{"formula": "half-Heusler PtScSb", "sg": "F4̄3m", "xc": "r²SCAN+rVV10", "shear modulus [GPa]": 62, "Young's modulus [GPa]": 159}
{"formula": "scandium zirconium germanide ScZrGe₂", "sg": "I4₁md", "xc": "r²SCAN+rVV10", "shear modulus [GPa]": 68, "Young's modulus [GPa]": 170}
{"formula": "zirconium gallium silicide ZrGa₂Si", "sg": "Cmcm", "xc": "r²SCAN", "shear modulus [GPa]": 40, "Young's modulus [GPa]": 106}
{"formula": "Zr₄GaP₂Se₄", "sg": "P2/m", "xc": "r²SCAN", "shear modulus [GPa]": 35, "Young's modulus [GPa]": 81}
{"formula": "thallium gadolinium selenide TlGdSe₂", "sg": "Fd3̄m", "xc": "r²SCAN", "shear modulus [GPa]": 25, "Young's modulus [GPa]": 63}
{"formula": "PaOI₃", "sg": "C2/m", "xc": "r²SCAN+rVV10", "shear modulus [GPa]": 8, "Young's modulus [GPa]": 22}
{"formula": "Mn3Sb", "sg": "P63/mmc", "xc": "r²SCAN", "shear modulus [GPa]": 36, "Young's modulus [GPa]": 91}
{"formula": "Cr₄GaSc₃Co₄O₁₆", "sg": "P2", "xc": "r²SCAN", "shear modulus [GPa]": 74, "Young's modulus [GPa]": 197}